Crystal & Method & B_0 [GPa] & observed \\
\hline
ceria (CeO₂) & r²SCAN, Reuss's bound at 300 K & 183 & bulk modulus = 230 GPa (fluorite, pressure derivative 4, diamond anvil cell compression) \\